{"compound": "free-standing slab model of the anatase (I41/amd) TiO2 (110) surface containing 4 cation layers", "system": "bare", "method": "r²SCAN+rVV10", "remark": "not checked against measurements", "tensile surface stress along the 5.34 Å in-plane lattice vector (compression negative) [N/m]": -1.78, "surface stress ⊥ 5.34 Å cell edge (+ tensile, − compressive) [N/m]": 0.37, "absolute value of the shear surface stress τxy with x parallel to the 5.34 Å lattice vector [N/m]": 0.47}